Boltzmann equation in PBEsol gives CaRu2H6 (space group Pnma) (temperature: 300) a mean width of the phonons, as a share of their frequency, at 300 K by the Boltzmann equation in PBEsol of 20.30 %.

Boltzmann equation in PBEsol predicts that TlGeTaO5 (space group Pna2_1) (temperature: 300) has a mean width of the phonons, as a share of their frequency, at 300 K by the Boltzmann equation in PBEsol of 4.49 % and a share of the lattice thermal conductivity that is tunnelling between modes at 300 K by the Boltzmann equation in PBEsol of 65.23 %.

Boltzmann equation in PBEsol predicts that Sr2AuSb (space group Fm-3m) (temperature: 300) has a mean width of the phonons, as a share of their frequency, at 300 K by the Boltzmann equation in PBEsol of 8.82 %.

Boltzmann equation in PBEsol predicts that HgZnSe2 (space group Pna2_1) (temperature: 300) has a mean width of the phonons, as a share of their frequency, at 300 K by the Boltzmann equation in PBEsol of 4.20 % and a share of the lattice thermal conductivity that is tunnelling between modes at 300 K by the Boltzmann equation in PBEsol of 7.00 %.